formula	symmetry	method	result
GdAg4In	P6_3mc	DFT-r2SCAN	E_form -0.23 eV atom⁻¹
Pd5CdSe	P4/mmm	DFT-r2SCAN	incompressibility 145 GPa
KBaMnFe3O7	P6_3	r2SCAN+U	E_form -1.95 eV atom⁻¹
Y2Ni2In	P4/mbm	DFT-r2SCAN	crystallographic density D_x 6.85 g/cm3; E_hull (compound itself excluded from the hull) 34 meV per atom; cohesive energy E_c 4.49 eV atom⁻¹; DOS at E_F 0.61 per eV per atom